Computed values

compound; symmetry; lab value; method; result
monoclinic Zr8O3N; C2/m, no. 12; -; r²SCAN; formation energy -1.78 eV atom⁻¹
monoclinic Al3Ag6Mg; P21/m, no. 11; -; r²SCAN; mean energy for a set of vacant lattice sites 0.60 eV
monoclinic lithium metavanadate; P21/c, no. 14; LiVO3 (monoclinic, C2/c): density 3.0005 g/cm³; r²SCAN+rVV10; "density 3.09 g/cc; energy above the lowest-energy combination of other phases 11 meV per atom; cohesive energy 5.57 eV atom⁻¹"
monoclinic NiZnSi2O6; C2/c, no. 15; -; r²SCAN+U; "density 4.26 g/cc; energy above the lowest-energy combination of other phases 11 meV per atom"